Relaxed structures from a DFT study of randomly placed Cl atoms on Ir sites in IrAl (Pm-3m); 11.8 per 100 lattice sites, or 24% of the Ir sites

They can include metastable forms, forms that only their symmetry keeps from distorting, and reference structures, such as a clean host or a free molecule. Many lattices were held, and may come from another functional. Learned potentials proposed many of the starting structures, and made any amorphous part.

A periodic cell (106 Al, 25 Cl and 81 Ir atoms), relaxed in PBEsol with the lattice free:
212
Lattice="-0.0068 -11.9287 6.2594 3.742 -6.0597 -12.714 15.8164 2.7289 2.6045" pbc="T T T"
Ir 4.082 -6.188 -10.334
Ir 7.183 -9.229 -10.016
Ir 7.044 -6.267 -9.978
Ir 10.036 -6.27 -9.758
Ir 12.883 -6.112 -9.542
Ir 15.75 -6.06 -9.311
Al 4.846 -4.289 -8.973
Al 5.321 -7.885 -8.82
Al 5.434 -10.629 -8.722
Cl 19.349 -6.329 -8.581
Al 17.748 -4.66 -8.614
Al 8.462 -7.671 -8.305
Al 8.375 -4.876 -8.311
Al 11.853 -10.703 -8.201
Al 8.254 -10.385 -8.054
Al 11.408 -7.701 -8.132
Al 11.234 -4.706 -7.996
Al 14.274 -4.61 -8.024
Al 14.412 -7.549 -7.892
Ir 3.377 -9.322 -7.776
Cl 16.203 -9.224 -7.307
Al 18.586 -8.003 -7.086
Cl 5.013 -5.924 -7.088
Ir 4.337 -15.35 -7.018
Ir 7.247 -15.272 -6.882
Ir 7.333 -12.304 -6.889
Ir 10.41 -12.043 -6.819
Ir 16.877 -6.315 -6.823
Ir 9.837 -9.192 -6.571
Cl 6.983 -3.983 -6.626
Cl 15.794 -3.631 -6.618
Cl 14.131 -11.093 -6.504
Ir 12.808 -8.947 -6.486
Ir 9.727 -6.274 -6.537
Cl 4.254 -11.122 -6.424
Cl 6.222 -8.489 -6.389
Ir 12.758 -6.111 -6.424
Ir 12.634 -3.179 -6.448
Cl 9.28 -2.457 -6.289
Al 18.416 -4.501 -6.071
Cl 3.172 -7.798 -5.874
Cl 3.909 -3.529 -5.784
Al 19.068 -10.895 -5.73
Cl 10.434 -14.216 -5.582
Al 12.521 -13.105 -5.552
Al 5.628 -13.814 -5.473
Al 5.727 -16.697 -5.385
Al 7.934 -10.416 -5.331
Al 8.31 -13.721 -5.169
Al 8.6 -16.661 -5.108
Al 11.411 -10.565 -5.061
Al 11.722 -16.513 -4.979
Al 8.184 -7.684 -5.019
Al 11.049 -4.675 -4.963
Al 11.188 -7.654 -4.931
Al 5.455 -5.08 -4.916
Al 8.278 -4.877 -4.862
Al 14.126 -1.684 -4.894
Cl 3.088 -13.585 -4.785
Cl 17.467 -9.803 -4.763
Al 14.112 -7.615 -4.793
Al 13.949 -4.666 -4.817
Al 11.127 -1.682 -4.805
Al 14.935 -14.236 -4.678
Cl 17.769 -2.76 -4.636
Al 16.85 -7.24 -4.53
Cl 16.067 -12.305 -4.4
Al 4.993 -7.908 -4.362
Al 4.827 -10.831 -4.293
Al 14.382 -10.666 -4.282
Cl 3.209 -5.449 -3.969
Ir 6.811 -12.192 -3.822
Cl 15.96 -5.029 -3.839
Ir 6.946 -15.175 -3.707
Cl 9.747 -11.699 -3.676
Ir 6.62 -3.462 -3.485
Ir 9.68 -9.136 -3.38
Ir 12.556 -3.191 -3.36
Ir 9.885 -15.253 -3.291
Ir 12.914 -15 -3.272
Ir 6.778 -9.342 -3.279
Ir 12.581 -9.129 -3.274
Ir 6.702 -6.413 -3.315
Ir 9.648 -6.244 -3.262
Ir 12.548 -6.163 -3.297
Ir 12.64 -12.04 -3.239
Ir 9.61 -3.285 -3.206
Ir 15.555 -8.864 -3.091
Al 18.489 -14.007 -3.026
Ir 3.451 -9.285 -2.937
Ir 3.213 -12.147 -2.84
Al 4.464 -2.455 -2.619
Al 16.86 -2.143 -2.493
Al 5.537 -13.505 -2.215
Al 8.304 -13.582 -2.124
Al 14.296 -1.891 -2.061
Al 2.025 -1.684 -1.991
Al 11.221 -13.682 -1.851
Al 2.024 -4.835 -1.861
Al 16.688 -10.724 -1.804
Al 14.07 -7.547 -1.755
Al 5.188 -4.886 -1.796
Al 14.071 -4.669 -1.769
Al 8.417 -1.623 -1.767
Al 11.118 -1.613 -1.793
Al 14.166 -13.49 -1.745
Al 8.156 -10.61 -1.702
Al 11.131 -10.608 -1.673
Al 5.081 -7.714 -1.702
Al 8.155 -7.737 -1.733
Al 11.11 -7.675 -1.723
Al 8.105 -4.688 -1.709
Al 11.133 -4.658 -1.73
Al 5.146 -10.7 -1.631
Al 14.026 -10.611 -1.625
Al 17.384 -7.869 -1.583
Ir 3.513 -14.427 -1.488
Al 1.701 -10.605 -1.46
Al 1.979 -7.755 -1.528
Al 17.505 -5.08 -1.507
Cl 6.377 -2.093 -1.134
Ir 16.289 -0.464 -0.733
Ir 15.859 -3.395 -0.575
Ir 0.708 -3.184 -0.551
Ir 0.589 -0.239 -0.48
Ir 6.744 -12.18 -0.366
Ir 3.566 -3.265 -0.43
Ir 3.577 -0.19 -0.426
Al 17.846 -13.087 -0.294
Ir 15.694 -6.29 -0.313
Ir 12.512 -12.185 -0.187
Ir 15.5 -12.117 -0.23
Ir 9.6 -12.008 -0.177
Ir 12.584 -9.156 -0.169
Ir 9.623 -9.118 -0.157
Ir 15.596 -9.121 -0.206
Ir 3.665 -6.191 -0.195
Ir 6.68 -6.209 -0.236
Ir 12.61 -6.187 -0.233
Ir 9.629 -6.144 -0.219
Ir 3.547 -12.05 -0.126
Ir 3.649 -9.161 -0.115
Ir 6.665 -9.162 -0.122
Ir 9.56 -3.116 -0.073
Ir 9.548 -0.164 -0.087
Ir 6.583 0.058 0.072
Cl 13.218 -0.348 0.174
Cl 12.277 -2.886 0.538
Al 14.885 1.054 0.826
Al 5.195 -4.465 0.981
Al 2.07 -1.661 1.036
Al 5.22 -13.638 1.058
Al 17.084 -10.713 1.147
Al 14.832 -1.903 1.11
Al 14.419 -4.775 1.204
Al 2.053 -4.717 1.172
Al 1.757 -13.555 1.275
Al 1.948 -10.661 1.298
Al 14.106 -10.665 1.318
Al 5.135 -10.636 1.282
Al 2.12 -7.783 1.266
Al 14.189 -7.676 1.292
Al 5.131 -7.649 1.345
Al 11.105 -4.727 1.291
Al 8.042 -4.614 1.288
Al 4.916 -1.624 1.252
Al 8.107 -10.623 1.418
Al 11.117 -10.63 1.388
Al 8.11 -7.55 1.418
Al 11.132 -7.632 1.365
Al 7.952 -1.638 1.47
Al 10.956 1.236 1.554
Al 7.875 -13.456 1.68
Al 10.783 -1.486 1.762
Ir 16.397 -3.507 2.341
Ir 0.685 -6.359 2.639
Ir 16.046 -6.377 2.562
Ir 3.448 -12.259 2.749
Ir 15.766 -9.192 2.668
Ir 15.616 -12.156 2.78
Ir 3.647 -9.195 2.843
Ir 12.635 -9.145 2.807
Ir 3.549 -6.14 2.829
Ir 12.796 -6.086 2.758
Ir 9.603 -12.07 2.927
Ir 12.594 -12.122 2.909
Ir 9.607 -9.11 2.934
Ir 6.677 -9.029 2.944
Ir 9.658 -6.127 2.858
Ir 6.378 -3.117 2.882
Ir 9.403 -3.139 3.018
Cl 13.485 -1.909 2.971
Cl 5.873 -12.008 3.083
Cl 5.993 -5.536 3.095
Al 11.357 -4.456 3.908
Al 14.686 -4.765 3.968
Al 14.288 -10.642 4.235
Al 14.333 -7.625 4.222
Al 2.065 -10.708 4.259
Al 2.11 -7.67 4.308
Al 11.239 -7.59 4.367
Al 11.175 -10.653 4.509
Al 5.097 -7.718 4.478
Al 8.203 -7.513 4.461
Al 8.133 -10.464 4.688
Al 5.327 -10.414 4.724
Ir 16.289 -6.524 5.401
Ir 16.165 -9.415 5.472
Ir 12.872 -9.06 5.677
Ir 9.896 -9.058 6.076
Al 14.741 -7.906 6.968
Ir 13.258 -9.51 8.323

A periodic cell (106 Al, 25 Cl and 81 Ir atoms), relaxed in PBEsol with the lattice free:
212
Lattice="-3.0634 12.6953 6.5727 3.1154 -5.8838 12.2413 15.3025 3.0986 0.148" pbc="T T T"
Cl -0.064 0.817 0.794
Al 1.949 1.628 1.444
Al 4.782 1.463 1.479
Al 7.818 1.452 1.513
Al 10.59 4.574 1.546
Al 13.216 4.783 1.55
Al 10.63 1.606 1.642
Al 7.69 4.573 1.635
Cl -0.496 3.433 2.299
Ir 3.191 -0.036 2.945
Ir 6.31 0.005 3.012
Ir 3.308 2.908 3.039
Ir 6.323 2.989 3.047
Ir 12.239 3.055 2.953
Al 1.893 5.004 3.02
Ir 9.078 6.142 3.095
Ir 9.211 3.114 3.203
Ir 15.356 3.111 3.299
Ir 6.133 6.09 3.422
Cl 3.74 6.531 3.608
Cl 12.386 7.531 3.601
Ir 0.253 6.611 4.13
Al 1.263 1.996 4.267
Al 4.763 1.389 4.393
Al 10.689 4.772 4.425
Al 1.483 -1.512 4.509
Al 4.708 4.266 4.532
Al 4.738 -1.448 4.572
Al 10.755 1.521 4.575
Al 13.689 1.511 4.628
Al 13.46 4.41 4.579
Al 7.694 7.7 4.635
Al 7.706 1.657 4.684
Al 11.068 10.607 4.735
Al 7.656 4.694 4.803
Al 10.432 7.852 4.79
Al -1.511 8.217 5.189
Al 4.758 8.245 5.253
Al 1.638 8.255 5.368
Al 0.905 4.731 5.621
Al 13.655 8.161 5.611
Ir 14.772 5.887 5.942
Ir 6.282 0.018 6.008
Ir 12.032 6.044 6.008
Ir 9.268 0.133 6.138
Cl 2.579 0.631 6.129
Ir 15.071 2.942 6.104
Cl 3.137 5.183 6.093
Ir 12.244 -0.208 6.193
Ir 15.224 0.019 6.152
Ir 9.081 3.247 6.207
Cl 9.272 10.649 6.181
Cl 8.855 13.348 6.178
Cl 11.548 2.844 6.329
Ir 9.222 6.251 6.251
Ir 0.133 12.689 6.489
Cl 7.021 8.995 6.568
Ir 3.214 9.745 6.643
Cl 6.605 11.768 6.594
Ir 3.191 12.652 6.583
Cl 5.244 3.339 6.686
Ir 6.316 6.65 6.66
Ir 0.104 9.788 6.682
Ir 12.338 12.856 6.809
Cl 3.197 -2.295 6.903
Ir 0.126 6.821 6.874
Ir 12.402 9.859 6.857
Al 4.526 1.248 7.224
Al 7.545 1.865 7.471
Al 13.225 4.466 7.496
Al 7.873 -1.461 7.583
Al 13.556 1.437 7.566
Al 0.613 1.646 7.567
Al 10.571 8.378 7.623
Al 5.137 -1.414 7.764
Al 10.593 -1.116 7.84
Al 7.618 4.831 7.761
Al 16.328 1.591 7.877
Al 10.591 4.896 7.871
Al 10.419 1.608 8.027
Cl 2.621 2.547 8.11
Al 4.623 8.203 8.111
Al -1.478 11.229 8.087
Al 1.646 11.218 8.134
Al 4.734 11.16 8.132
Al 4.68 5.453 8.153
Al -1.438 8.328 8.192
Al 1.682 8.289 8.206
Al 10.72 14.226 8.167
Al 8.103 7.742 8.283
Al 10.812 11.278 8.253
Al 1.541 5.539 8.428
Al 13.88 8.573 8.419
Al 7.76 11.172 8.47
Cl 11.767 6.855 8.877
Cl 2.683 -0.574 8.992
Ir 5.959 0.662 9.005
Ir 14.647 3.15 9.038
Ir 15.029 -0.052 9.123
Cl 14.801 6.572 9.062
Ir 6.425 -2.914 9.169
Ir 9.342 -2.934 9.2
Ir 9.024 3.316 9.212
Ir 12.116 0.315 9.329
Cl 8.341 0.394 9.524
Ir 11.913 3.39 9.474
Ir 6.132 3.656 9.578
Ir 6.171 6.844 9.643
Ir 9.326 9.64 9.597
Ir 3.136 4.138 9.679
Ir 0.079 9.829 9.702
Ir 3.184 9.771 9.699
Ir 6.153 9.763 9.741
Ir 9.204 12.744 9.72
Ir 6.168 12.771 9.729
Ir 0.035 6.936 9.827
Ir 3.119 6.906 9.842
Ir 12.239 12.819 9.755
Ir 12.418 9.912 9.9
Cl 9.248 6.074 10.035
Al 4.266 1.879 10.233
Al 4.945 -4.439 10.589
Cl 3.101 -3.073 10.645
Al 16.573 -1.377 10.592
Al 13.582 -1.408 10.696
Al 5.021 -1.021 10.706
Al 16.378 3.243 10.683
Al 7.98 -1.461 10.802
Al 10.731 -1.192 10.848
Al 13.681 1.729 10.822
Al 13.603 4.863 10.788
Al 10.651 1.791 10.947
Al 7.453 2.005 11.057
Al 10.886 4.851 11.126
Al 4.765 5.311 11.1
Al 7.732 8.227 11.123
Al 10.969 8.203 11.115
Al 7.472 4.863 11.233
Al 1.503 5.339 11.223
Al 4.766 11.224 11.208
Al 7.738 11.162 11.238
Al 10.718 11.215 11.221
Al 4.756 8.248 11.252
Al 1.554 8.391 11.325
Al 13.923 8.325 11.358
Al 13.876 11.453 11.438
Al 1.826 2.681 11.463
Ir 2.999 0.491 11.986
Ir 6.527 -2.951 12.115
Ir 15.2 -2.874 12.125
Ir 15.095 0.094 12.126
Ir 9.439 -2.944 12.233
Ir 12.28 -2.85 12.318
Ir 12.189 0.274 12.355
Ir 9.164 3.369 12.384
Ir 6.557 -0.105 12.475
Al 17.164 1.368 12.459
Ir 12.2 3.274 12.512
Ir 12.392 6.495 12.453
Ir 9.333 0.212 12.563
Ir 9.315 6.491 12.586
Ir 9.373 9.495 12.572
Cl 3.899 3.932 12.75
Ir 6.274 6.643 12.664
Ir 3.299 9.759 12.685
Cl 4.98 1.514 12.803
Ir 0.073 6.824 12.756
Ir 3.161 6.87 12.783
Ir 6.351 9.708 12.787
Ir 12.315 9.712 12.794
Ir 15.373 6.897 12.938
Ir 4.38 -1.744 13.087
Cl 14.823 3.466 13.134
Al 7.937 -1.515 13.853
Al 13.84 1.475 13.896
Al 7.825 1.833 13.886
Al 10.702 1.839 13.968
Al 10.798 4.967 13.989
Al 7.663 4.925 14.067
Al 7.845 8.017 14.08
Al 10.852 8.01 14.086
Al 1.613 5.294 14.25
Al 13.829 5.274 14.226
Al 4.797 8.231 14.236
Al 10.677 11.114 14.238
Al 4.799 5.268 14.34
Al 1.707 8.299 14.28
Al 13.713 11.282 14.332
Cl 1.991 0.471 14.428
Al 1.554 2.641 14.369
Al 13.844 8.3 14.383
Al 4.618 2.249 14.93
Ir 12.292 3.385 15.398
Ir 9.133 3.337 15.463
Cl 8.656 9.752 15.466
Ir 9.276 6.478 15.57
Ir 12.245 6.576 15.594
Ir 3.258 6.711 15.739
Ir 0.134 6.787 15.662
Ir 6.332 6.762 15.744
Ir 12.208 9.645 15.748
Ir 6.16 3.805 15.87
Ir 3.024 3.823 15.979
Ir 15.197 6.79 16.037
Al 10.744 4.821 16.725
Al 10.434 8.385 16.934
Al 7.793 5.188 17.186
Al 4.745 5.29 17.335
Al 4.857 8.218 17.251
Al 1.539 5.407 17.388
Al 7.863 8.104 17.405
Al 14.116 8.607 17.563
